LAK on r2SCAN geometries predicts that In$_2$O$_3$ (cubic, Ia-3) with a substitutional As content of 9.5×10²⁰/cm³ (3.12% of In lattice sites) (periodically repeated neutral dopants, site with 6 O neighbors and point symmetry 1, r2SCAN lattice constants of the pristine host, no SOC) (remark: not checked against measurements; another form is close in energy, and other methods may prefer it) has a shift on doping of the fourth-lowest level into which the valence band edge splits of 0.068 eV and a spectral weight of the fourth-lowest level into which the valence band edge splits of 56 %.